First-principles data

At the r²SCAN+U level, BaSm2CoO5 [No. 71] shows a crystal density of 7.31 g/cm^3 and a formation energy ΔE_cp relative to the most competing phases of -30 meV atom⁻¹.
According to DFT (r2SCAN), Ca3MgGe2O8 [No. 14] has a shear modulus μ of 44 GPa and a modulus of elasticity of 116 GPa.
At the r²SCAN, from the Fermi surface level, Rh4GaSi3 [No. 146] shows an average plasma frequency of 3.03 eV.
At the DFT (r2SCAN) level, Sr2GeO4 [Pna21] shows a B_0 of 85 GPa.
When MgIn2S4 (Fd-3m) is measured, the density is 4.132 g/cm³ (spinel, X-ray density). According to r²SCAN+rVV10, normal spinel magnesium indium sulfide has a crystal density of 4.07 g/cm^3, a formation energy ΔE_cp relative to the most competing phases of -10 meV atom⁻¹ and a cohesive energy of the solid of 3.83 eV atom⁻¹.
According to DFT (r2SCAN), LaPr15I16O80 [No. 5] has a ΔE_f of -1.56 eV atom⁻¹.
According to r²SCAN+D4, the Ga2ZrI6 (20-25) surface [No. 148] has a surface formation energy of 0.15 J/m^2.
At the r²SCAN+rVV10 level, the (100) surface of NiCrTe4 [P2/m] shows a vacuum work function of 5.13 eV.
According to r²SCAN+rVV10, Ba15FeP48 [No. 1] has a shear modulus μ of 25 GPa and a modulus of elasticity of 63 GPa.
According to DFT (r2SCAN), SrCaN [No. 160] has a crystal density of 2.94 g/cm^3, a formation energy ΔE_cp relative to the most competing phases of 20 meV atom⁻¹, a cohesive energy of the solid of 3.66 eV atom⁻¹ and a density of states at the Fermi level of 0.27 per eV per atom.
According to band alignment in G0W0 (on r²SCAN's bands), the Y3InO6 (111) surface [No. 206] (against: water) has a G0W0 ionization potential of 7.59 eV, an electron affinity from one-shot GW of 3.07 eV, a conduction-band margin for H₂ generation at pH 7 from one-shot GW of 0.96 eV, an E(O2/H2O) − E_VBM (G0W0, pH 7) of 2.33 eV and a G₀W₀ minimum band-edge margin for overall water splitting at neutral pH on the lowest-energy surface of 0.96 eV.
According to DFT (r2SCAN), Sc11Ga20MoO48 [F222] (remark: the magnetic order is undecided) has a largest site-resolved magnetic moment of 0.65 Bohr magnetons, a magnetization of 0.01 T and a lowest energy among non-FM spin configurations, referenced to FM of 0.0 meV per magnetic atom.